Calculated properties

- Ag2MnSiS4 (space group #121), FM configuration: HSE06 maximum local spin moment 4.256 Bohr magnetons
- C5FeO5 (space group #15): HSE06+D3 calculated band gap 4.90 eV
- AgMnSe2 (space group #160): SevenNet-l3i5 (machine-learned potential) softest optical mode frequency at q = 0 (negative if unstable) 48.31 cm⁻¹
- TaMoFe4 (space group P-3m1): GAM DOS within ~0.4 eV of EF 0.976 states/eV per atom, degree of spin polarisation around EF 5.60 %, maximum local spin moment 2.705 Bohr magnetons
- Co3Ni4Pd (space group #10): HSE06 DOS within ~0.2 eV of EF 0.245 states/eV per atom, degree of spin polarisation around EF -7.62 %, maximum local spin moment 2.184 Bohr magnetons
- PuIn2 (space group #65), biaxially strained by +0.75% in the (100) plane: TASK (remark: not the ground state) DOS within ~0.4 eV of EF 1.425 states/eV per atom, maximum local spin moment 5.618 Bohr magnetons
- BaCuPS4 (space group I-4): r²SCAN0 calculated Eg (direct) 4.391 eV
- W2CoPtNi2 (space group P4mm): r2SCAN second-order elastic constant C13 183.0 GPa, second-order elastic constant C33 337.6 GPa, second-order elastic constant C44 144.7 GPa, maximum local spin moment 1.760 Bohr magnetons, ν_VRH 0.321, longitudinal wave velocity of the polycrystalline aggregate 5.033 km/s
- Mg2MnTeO6 (space group #1), magnetic ordering: UUD: HSE06 maximum local spin moment 4.552 Bohr magnetons, E − E(FM start) -5.683 meV per Mn atom
- LiCu3ZrTe4 (space group #215): PBEsol directional harmonic mean hole mass ⟨1/mh*⟩⁻¹ 0.423 m₀, Voigt–Reuss–Hill shear modulus 15.72 GPa, E_Hill 42.06 GPa, second-order elastic constant C11 67.98 GPa, second-order elastic constant C12 30.72 GPa
- MoCoSi (space group #216): SevenNet-l3i5 (machine-learned potential) formation enthalpy -0.31 eV atom⁻¹
- Hf2CoN2 (space group #139): MACE-MPA-0 (machine-learned potential) second-order elastic constant C44 108.3 GPa, ν_VRH 0.281, longitudinal wave velocity of the polycrystalline aggregate 5.454 km/s, isotropic aggregate VS 3.008 km/s, Debye temperature derived from elastic moduli 440.2 K
- ScInS2 (space group P63/mmc), +1% biaxial strain in the (10-10) plane, other dimensions held: r2SCAN directional harmonic mean hole mass ⟨1/mh*⟩⁻¹ 0.311 m₀, energy difference ΔE with respect to the unstrained lattice 1.776 meV atom⁻¹, average in-plane stress (σxx + σyy)/2 (tensile > 0) 1.236 GPa
- Mn2GaS4 (space group Fd-3m): PBEsol (remark: not the ground state) softest optical mode frequency at q = 0 (negative if unstable) 72.34 cm⁻¹
- V2CSb (space group P63/mmc), +1.5% biaxial strain in the (0001) plane: r²SCAN+D3(BJ)-ATM DOS within ~0.2 eV of EF 0.923 states/eV per atom, energy difference ΔE with respect to the unstrained lattice 5.725 meV atom⁻¹, average in-plane stress (σxx + σyy)/2 (tensile > 0) 4.710 GPa
- Ca4ZnO5 (space group #79): HSE06+BSE n at 589 nm including e–h interaction 1.996
- C5H3IN2O2 (space group P1), at 4 GPa: HSE06+D3 cell volume per atom 10.8 Å3/atom
- Pb3O4 (space group #55): LDA CBM effective mass 0.47 m₀
- Al2Ga2N3As (space group #156), -1.2% uniaxial deformation along [0001]: PBEsol cell volume per atom 13.3 Å3/atom
- SnSi5C6 (space group R3): WC directional harmonic mean hole mass ⟨1/mh*⟩⁻¹ 0.648 m₀
- Cu2CdSiS3Te (space group #8): PBEsol calculated Eg (direct) 0.719 eV
- Sc5Co4Pd (space group #123), biaxially strained by -3% in the (001) plane: MACE-MPA-0 (machine-learned potential) cell volume per atom 15.3 Å3/atom
- ordered Ga0.625Al0.375P (space group #38): r2SCAN directional harmonic mean hole mass ⟨1/mh*⟩⁻¹ 0.279 m₀
- Sb7AlN4P4 (space group #156), fixed In7AlN4P4 cell: PBEsol DOS within ~0.4 eV of EF 0.345 states/eV per atom